Simulation summary

With r²SCAN, we obtain for Nb2GaC MAX phase (space group P63/mmc) a mean phonon frequency (Nb) of 209 cm-1, a mean phonon frequency (Ga) of 143 cm-1 and a mean phonon frequency (C) of 593 cm-1.
Calculations on Na6PbO5 (space group I4mm) with r²SCAN yield an elastic constant (C11) of 120 GPa, an elastic constant (C12) of 53.7 GPa, an elastic constant (C13) of 41.9 GPa, an elastic constant (C33) of 102 GPa, an elastic constant (C44) of 34.2 GPa and an elastic constant (C66) of 47.9 GPa.